First-principles data

Rb3(SeO4)F (P-43m) was studied in DFT-r2SCAN, where its volume equals 21.2 Å^3/atom.

Na₃Mg (Pm3̄m) was studied in DFT-r2SCAN, where its total magnetic moment per atom equals 0.00 μB/atom.

Within DFT-r2SCAN, Li₂CaZn (Fm3̄m) is found to have a volume of 21.0 Å^3/atom.

Within DFT-r2SCAN, GdAg₂In (Fm3̄m) is found to have a formation energy per atom of -0.38 eV atom⁻¹.

Within r2SCAN+D3, Sc(NH₂)₃ (P1̄) is found to have a formation energy per atom of -0.69 eV atom⁻¹.

Na2NiRuAs2 (Ibam) was studied in r2SCAN, from the Fermi surface, where its mean plasma energy ħω_p equals 2.79 eV.

Within DFT-r2SCAN, SrTc₂P₂ (I4/mmm) is found to have a formation energy per atom of -0.84 eV atom⁻¹.

Within DFT-r2SCAN, SrSnS2 (Fd-3m) is found to have a formation energy per atom of -1.38 eV atom⁻¹.

Within r2SCAN+rVV10, ThSnTe (P4/nmm) is found to have a D_calc of 8.96 g cm⁻³, an E_hull (compound itself excluded from the hull) of -125 meV atom⁻¹, a crystal binding energy relative to isolated atoms of 5.26 eV atom⁻¹ and an electronic DOS g(EF) of 0.21 per eV per atom.

Within DFT-r2SCAN, Ta₂ZnC (P6₃/mmc) is found to have a formation energy per atom of -0.45 eV atom⁻¹.

ScRhBi (F4̄3m) was studied in anisotropic Eliashberg theory in PBEsol, where its Tc obtained by solving the anisotropic Eliashberg equations equals 0.5 K.

Within DFT-r2SCAN, Mg₂Au (Pnma) is found to have a D_calc of 7.16 g cm⁻³, an E_hull (compound itself excluded from the hull) of -22 meV atom⁻¹, a crystal binding energy relative to isolated atoms of 2.80 eV atom⁻¹ and an electronic DOS g(EF) of 0.34 per eV per atom.

Li6BaPd (Immm) was studied in DFT-r2SCAN, where its volume equals 23.7 Å^3/atom.

TiWB₂O₈ (I4̄) was studied in DFT-HSE06, where its calculated band-gap energy equals 3.37 eV.

GeSeS (Cc) (temperature: 300, bands: hse06, carriers: holes, doping: 19) was studied in AMSET (r2SCAN's bands fitted to HSE06's, with spin-orbit coupling), where its ratio of POP to total scattering rate for holes in the pristine crystal at T = 300 K equals 84 %, its hole POP scattering rate at 300 K (undoped crystal) equals 122.1 per ps and its AMSET-predicted Seebeck coefficient α at nh = 10¹⁹ cm⁻³ and T = 300 K equals 397 uV/K.

Within DFT-r2SCAN, NaBa₂N (P3̄m1) is found to have a total magnetic moment per atom of 0.00 μB/atom.

SrPtN (P4₂/mmc) was studied in r2SCAN+rVV10, where its D_calc equals 8.86 g cm⁻³, its E_hull (compound itself excluded from the hull) equals -28 meV atom⁻¹, its crystal binding energy relative to isolated atoms equals 5.12 eV atom⁻¹ and its electronic DOS g(EF) equals 0.29 per eV per atom.

Within DFT-HSE06, SiI3 (R-3) is found to have a calculated band-gap energy of 3.77 eV.

Within r2SCAN+rVV10 fit to orders, Monte Carlo, chalcopyrite AgFeSe₂ (transition: Néel) is found to have a Néel point from a spin-model fit to magnetic orders of 846 K.

Within r2SCAN, from the optical spectrum, CsCl-type ThTe is found to have a free-carrier plasma energy of 4.32 eV.

Within DFT-r2SCAN, MgIn2 (I41/amd) is found to have a volume of 23.8 Å^3/atom.

Within G₀W₀@r2SCAN, Na₃Sc(BO₃)₂ (P2₁/c) is found to have a min. Eg^dir (G0W0, r2SCAN start) of 6.88 eV and a ΔEg (direct minus fundamental, G0W0 from r²SCAN) of 0.00 eV.

NaAlMoO₅ (Cc) was studied in DFT-HSE06, where its calculated band-gap energy equals 3.93 eV.

PaNi₅ (F4̄3m) was studied in DFT-r2SCAN, where its maximum local magnetic moment equals 0.29 μB, its magnetic polarization J equals 0.13 T and its modulus of the electron spin polarization P(EF) equals 71 %.

Ba2HgAs2 (Ibam) was studied in DFT-HSE06, where its calculated smallest valence-to-conduction band separation at the same k-point equals 1.06 eV.

Within DFT-r2SCAN, Zr₃Ru₃SbAs₂ (P6̄2m) is found to have a D_calc of 9.07 g cm⁻³, an E_hull (compound itself excluded from the hull) of 42 meV atom⁻¹, a crystal binding energy relative to isolated atoms of 5.77 eV atom⁻¹ and an electronic DOS g(EF) of 0.39 per eV per atom.

β-Cu2HgI4 (I-42m) was studied in r2SCAN+D4, averaged at 300 K, where its average effective mass of holes equals 1.10 m_0.

CaHgO₂ (R3̄m) was studied in DFT-HSE06, where its calculated smallest valence-to-conduction band separation at the same k-point equals 4.31 eV, its D_calc equals 6.48 g cm⁻³ and its E_hull (compound itself excluded from the hull) equals -129 meV atom⁻¹.

Within DFT-HSE06, Li₂CuAlP₂ (I4̄2d) is found to have a calculated band-gap energy of 1.56 eV.

Within the Bethe-Salpeter equation for an X-ray absorption spectrum (on r2SCAN's bands), LiHF₂ (R3̄m) is found to have a Bethe–Salpeter Li 1s photoabsorption cross section at the lowest-energy peak of 8.550 Mb.

Within a switching path (energies and Berry phases in r2SCAN), rhombohedral CsPbF₃ is found to have an intrinsic coercive electric field Ec of 23.9 MV/cm.

ZrCoP₂ (P4/nmm) was studied in DFT-r2SCAN (remark: the magnetic order is undecided), where its total magnetic moment per atom equals 0.23 μB/atom.